First-principles data

| compound | system | method | result |
|---|---|---|---|
| polar orthorhombic (Pca21) Hf0.5Zr0.5O2 | (001) film, biaxial strain ε = -1%, one quasi-random cation arrangement in a Hf16Zr16O64 cell | r2SCAN+rVV10 | effective CN of Hf 6.8; mean bond length around Hf 2.126 Å; effective CN of Zr 6.8; mean bond length around Zr 2.137 Å; effective CN of O 3.4; mean bond length around O 2.130 Å |
| polar orthorhombic (Pca21) HfO2 | -3% biaxial strain relative to the polar phase's (101) plane, lowest-energy orientation for this phase | r2SCAN+rVV10 | effective CN of Hf 6.8; mean bond length around Hf 2.109 Å; effective CN of O 3.4; mean bond length around O 2.108 Å |